Computed values

1. intermetallic FeAu₂Ni (P4/mmm): EAM (force field) wavenumber of the lowest-lying optical phonon at the Brillouin zone centre (negative if imaginary) 69.95 cm-1
2. mercury zinc telluride (Hg₂ZnTe₃) (Imm2), +1.5% biaxial strain parallel to (010), zero out-of-plane strain: PET-OMAD-S+D3(BJ) (machine-learned potential) (remark: without LO-TO splitting) highest Γ-point phonon frequency 180 cm-1
3. gallium aluminum antimonide (Ga₂Al₃Sb₅) (C2): DFT (PBEsol) (remark: doubtful) average high-frequency dielectric constant 14.03, orientationally averaged refractive index in the long-wavelength limit 3.745
4. sodium lanthanum titanium oxide (NaLaTi₂O₆) (P4/mmm): DFT (PBE) (remark: doubtful) hole effective mass m_h* harmonically averaged over directions 1.209 mₑ
5. indium gallium selenide (InGaSe₂) (R3m): PET-MAD-S 1.6+D3(BJ) (machine-learned potential) arithmetic mean of the Voigt and Reuss shear moduli 17.76 GPa, polycrystalline Young's modulus (Hill) 44.66 GPa, stiffness matrix element C11 81.26 GPa, stiffness matrix element C12 23.65 GPa, stiffness matrix element C13 12.46 GPa, stiffness matrix element C33 38.63 GPa
6. lanthanum iron aluminum oxide (La₂FeAlO₆) (R3̄): rSCAN (remark: doubtful: the run may have ended in a false, metastable or unconverged electronic or spin state) total magnetic moment per atom 0.25 Bohr magnetons per atom
7. AlInCO (R3m), at 20 GPa: rev-vdW-DF2 mean atomic volume 12.6 Å³/atom
8. W₄S₇Se (P3m1), (0001) in-plane biaxial strain of +0.8%: PBE+D3(BJ) cell length a 3.194 Å, c lattice constant 24.38 Å, D_calc 8.007 g/cm^3, mean nearest-neighbor separation 2.424 Å, min. W–1NN distance 2.408 Å, longest W bond length in the first coordination shell 2.526 Å
9. Tl2BiSbTe4 (C2/m): PET-OMat-S (machine-learned potential) B_0 27 GPa
10. gold scandium chloride (AuScCl₄) (C2/m), at a pressure of 1.5 GPa: PBE+D3(BJ) mean atomic volume 23.6 Å³/atom
11. scandium indium nitride (ScInN₂) (R3̄m): DFT (r2SCAN) conduction-band effective mass 0.73 mₑ
12. In3P2As (Pmm2): rev-vdW-DF2 (remark: doubtful: the gap is so narrow that the bands may be crossed or inverted) calculated band gap 0.08 eV